Computed values

r2SCAN ΔSCF on r2SCAN+rVV10 geometries predicts that a Si atom (in H2ISi; bonded to 2 H and I, and to F of the surface) of reacted SiH2I2 (split into FH2ISi (with F from the slab, with no bond to the surface) and I (on Si)) on 2×1-reconstructed Si(100) slab with both atoms of every dimer singly F-terminated (coverage 0.85 per nm²) (remark: not checked against measurements; other products may be lower) has a core-level Si 2p3/2 binding-energy shift (relative to Si bonded to 2 H and 2 I in gaseous SiH2I2) of -0.09 eV, an initial-state part of the Si 2p3/2 shift (relative to Si bonded to 2 H and 2 I in gaseous SiH2I2) of 0.61 eV and a final-state (screening) part of the Si 2p3/2 shift (relative to Si bonded to 2 H and 2 I in gaseous SiH2I2) of -0.70 eV.
HSE06 ΔSCF on r2SCAN+rVV10 geometries gives a Si atom (in C4H12NSi; bonded to 2 H and N, and to O of the surface) of the adsorbed product of the step O-H* + SiH2(NEt2)2 → O-SiH2(NEt2)* + HNEt2 on OH-terminated anatase TiO2(001) (4.7 terminal OH nm⁻²) (coverage 0.78 per nm²) (remark: not checked against measurements; the real surface's full reconstruction is left out; the product may have lower forms) a core-level Si 2p3/2 binding-energy shift (relative to Si bonded to 2 H and 2 N in gaseous SiH2(NEt2)2) of 0.21 eV.
r2SCAN ΔSCF on r2SCAN+rVV10 geometries predicts that a Si atom (in Cl3Si; bonded to 3 Cl, and to 3 Pd of the surface) of reacted Si2Cl6 (split into Cl3Si (on Pd), 2 × Cl (on Pd) and ClSi (on Pd)) on uncovered (111) face of palladium (coverage 0.95 per nm²) (remark: not checked against measurements; other products may be lower) has a core-level Si 2p3/2 binding-energy shift (relative to Si bonded to 3 Cl and Si in gaseous Si2Cl6, after adding the adsorbate-free surface's work function) of -2.83 eV, an initial-state part of the Si 2p3/2 shift (relative to Si bonded to 3 Cl and Si in gaseous Si2Cl6, after adding the adsorbate-free surface's work function) of -0.27 eV and a final-state (screening) part of the Si 2p3/2 shift (relative to Si bonded to 3 Cl and Si in gaseous Si2Cl6, after adding the adsorbate-free surface's work function) of -2.56 eV.
RPBE ΔSCF on r2SCAN+rVV10 geometries predicts that a Si atom (in Cl3Si; bonded to 3 Cl, and to Pt of the surface) of reacted SiHCl3 (split into Cl3Si (on Pt) and H (on Pt)) on bare Pt(111) (coverage 0.94 per nm²) (remark: not checked against measurements; other products may be lower) has a core-level Si 2p3/2 binding-energy shift (relative to Si bonded to H and 3 Cl in gaseous SiHCl3, after adding the adsorbate-free surface's work function) of -2.43 eV.
HSE06 ΔSCF on r2SCAN+rVV10 geometries predicts that a Si atom (bonded to 4 F, and to N of the surface) of intact adsorbed SiF4 on clean β-Si3N4(0001) surface (coverage 0.67 per nm²) (remark: not checked against measurements; the surface is metastable, as it has a lower form; partly dissociated, with a bond stretched by over 18%; at best metastable, as a reacted form is lower) has a core-level Si 2p3/2 binding-energy shift (relative to Si bonded to 4 F in gaseous SiF4) of -0.95 eV.
HSE06 ΔSCF on r2SCAN+rVV10 geometries predicts that a Si atom (in C3H9Si; bonded to 3 C, and to O of the surface) of reacted SiMe3F (split into C3H9Si (on O) and F (on Hf)) on OH-terminated m-HfO2(-111) (terminal OH: 2.3 nm⁻², bridging OH: 2.3 nm⁻²) (coverage 0.76 per nm²) (remark: not checked against measurements; other products may be lower) has a core-level Si 2p3/2 binding-energy shift (relative to Si bonded to F and 3 C in gaseous SiMe3F) of -0.59 eV.
RPBE ΔSCF on r2SCAN+rVV10 geometries predicts that a Si atom (in Cl2HSi; bonded to H and 2 Cl, and to Al of the surface) of reacted SiHCl3 (split into Cl2HSi (on Al) and Cl (on Al)) on bare Al(111) (coverage 0.91 per nm²) (remark: not checked against measurements; other products may be lower) has a core-level Si 2p3/2 binding-energy shift (relative to Si bonded to H and 3 Cl in gaseous SiHCl3, after adding the adsorbate-free surface's work function) of -4.34 eV.
HSE06 ΔSCF on r2SCAN+rVV10 geometries gives a Si atom (in C5H14OSbSiTe; bonded to 3 C and Te) of the adsorbed product of the step O-Sb(OEt)2* + Te(SiMe3)2 → O-Sb(OEt)(Te(SiMe3))* + SiMe3(OEt) (earlier: Sb(OEt)3 binds at O-H and loses OEt as EtOH) on (101) surface of α-cristobalite SiO2 with a single-silanol density of 4.9 nm⁻² (coverage 0.61 per nm²) (remark: not checked against measurements; the product may have lower forms; less sure, as electrons probably drifted into a level that the hole pulls down) a core-level Si 2p3/2 binding-energy shift (relative to Si bonded to 3 C and Te in gaseous Te(SiMe3)2) of 0.08 eV.
PBEsol ΔSCF on r2SCAN+rVV10 geometries gives a Si atom (in C3H9Si; bonded to 3 C, and to O of the surface) of reacted SiMe3Cl (split into C3H9Si (on O) and Cl (on Ga)) on bare β-Ga2O3(010) (coverage 0.73 per nm²) (remark: not checked against measurements; the surface is metastable, as it has a lower form; other products may be lower) a core-level Si 2p3/2 binding-energy shift (relative to Si bonded to 3 C and Cl in gaseous SiMe3Cl) of -0.14 eV.
HSE06 ΔSCF on r2SCAN+rVV10 geometries predicts that a Si atom (in SiH; bonded to H, and to 3 O of the surface) of the adsorbed product of the step O-H* + (O)2SiHCl* → (O)3SiH* + HCl (earlier: SiHCl3 binds at O-H and loses Cl as HCl, then the grafted group loses Cl as HCl to another O-H) on (0001)-oriented α-Al2O3 with its surface hydroxylated to 15.3 bridging OH per nm² (coverage 0.73 per nm²) (remark: not checked against measurements; the product may have lower forms) has a core-level Si 2p3/2 binding-energy shift (relative to Si bonded to H and 3 Cl in gaseous SiHCl3) of -3.86 eV.
r2SCAN ΔSCF on r2SCAN+rVV10 geometries gives a Si atom (in C3H9Si; bonded to 3 C, and to As of the surface) of the adsorbed product of the step SiMe3(NMe2) → SiMe3* + NMe2* on bare InAs(110) (coverage 0.64 per nm²) (remark: not checked against measurements; the product may have lower forms) a core-level Si 2p3/2 binding-energy shift (relative to Si bonded to N and 3 C in gaseous SiMe3(NMe2)) of -0.90 eV, an initial-state part of the Si 2p3/2 shift (relative to Si bonded to N and 3 C in gaseous SiMe3(NMe2)) of 1.11 eV and a final-state (screening) part of the Si 2p3/2 shift (relative to Si bonded to N and 3 C in gaseous SiMe3(NMe2)) of -2.01 eV.
PBEsol ΔSCF on r2SCAN+rVV10 geometries predicts that a Si atom (bonded to 2 H and 2 N, and to 2 Cu of the surface) of intact adsorbed SiH2(NEt2)2 on uncovered (111) face of copper (coverage 0.67 per nm²) (remark: not checked against measurements) has a core-level Si 2p3/2 binding-energy shift (relative to Si bonded to 2 H and 2 N in gaseous SiH2(NEt2)2, after adding the adsorbate-free surface's work function) of -0.44 eV.
r2SCAN ΔSCF on r2SCAN+rVV10 geometries predicts that a Si atom (in C8H20N2Si; bonded to 2 N, and to O and 2 Ru of the surface) of reacted SiH2(NEt2)2 (split into C8H20N2Si (on O and Ru) and 2 × H (on Ru)) on (2×2)-O/Ru(0001) (0.25 ML, hcp hollow) (coverage 0.57 per nm²) (remark: not checked against measurements; other products may be lower) has a core-level Si 2p3/2 binding-energy shift (relative to Si bonded to 2 H and 2 N in gaseous SiH2(NEt2)2, after adding the adsorbate-free surface's work function) of -0.15 eV, an initial-state part of the Si 2p3/2 shift (relative to Si bonded to 2 H and 2 N in gaseous SiH2(NEt2)2, after adding the adsorbate-free surface's work function) of 2.35 eV and a final-state (screening) part of the Si 2p3/2 shift (relative to Si bonded to 2 H and 2 N in gaseous SiH2(NEt2)2, after adding the adsorbate-free surface's work function) of -2.50 eV.